{"compound": "AlAs", "system": "(110) face, 4.0 Å thick film", "method": "DFT-r2SCAN", "calculated Eg^dir [eV]": 2.595, "experiment": "bulk AlAs (F-43m): smallest direct gap = 3.13 eV"}
{"compound": "gamma-TiCu", "space_group": "P4/nmm", "system": "(001) surface, 17.8 Å film", "method": "DFT-PBE", "work function [eV]": 4.13}
{"compound": "orthorhombic CoPtGeSi", "space_group": "Pmn2₁, no. 31", "system": "(100) face, 7.0 Å thick film", "method": "DFT-PBE", "remark": "doubtful: it includes the strain energy of another functional's geometry", "surface energy per unit area [J/m^2]": 1.67}
{"compound": "GeSi2", "space_group": "P3m1", "system": "neutral Si vacancy (site 8 of 8), 36-atom cell", "method": "DFT-r2SCAN", "calculated energy gap between occupied and unoccupied states [eV]": 0.000}
{"compound": "ScSbSeTe₂", "system": "two-dimensional crystal", "method": "DFT-PBE", "calculated energy gap [eV]": 0.82}
{"compound": "hexagonal SnGe", "space_group": "P6₃/mmc, no. 194", "method": "DFT-PBEsol", "remark": "doubtful: it includes the strain energy of another functional's geometry", "E_form [eV/atom]": 0.13}
{"compound": "InP", "system": "film, in (110) orientation,, approximately 8 Å thick, with As on the outermost P sites", "method": "HSE06@PBE", "calculated energy gap [eV]": 1.64}
{"compound": "rhombohedral Zr₂MoRh₃", "space_group": "R3̄m, no. 166", "system": "neutral Zr vacancy, vs. pure elements, 24 atoms/cell", "method": "PET-OMAD-S (machine-learned potential)", "defect formation energy [eV]": 3.07}